Calculated properties

crystal; symmetry; system; method; surface energy [J/m²]
Cs2TlAgCl6; No. 225; (100) slab; r²SCAN+rVV10; 0.32
Li3B2N2; No. 71; (301) slab; r²SCAN+rVV10; 0.71
PaMnRu2; No. 166; (10-11) slab; r2SCAN; 1.66
cubic double perovskite strontium aluminum tantalate; -; (110) slab; r2SCAN; 1.66
Lu3Ru4Ge13; No. 223; (100) slab; PBEsol; 1.30
Sr2Si3O8; No. 14; (100) slab; r2SCAN; 0.67
Ca2BeZn3P4; No. 12; (11-1) slab; r2SCAN; 0.74
ZnCl2; P42/nmc; (001) surface; r2SCAN; 0.03
Ga3Al4SbAs6; C2; (20-1) surface; r2SCAN; 0.85
Sc4Zr2Cu8Be12Zn3; C2/m; (110) surface; r2SCAN; 1.96
Ni3Ga2Al; No. 191; (0001) slab, treated as non-magnetic; r2SCAN; 1.61
NaLiTlMgSbSe4; No. 186; (10-13) slab; r2SCAN; 0.38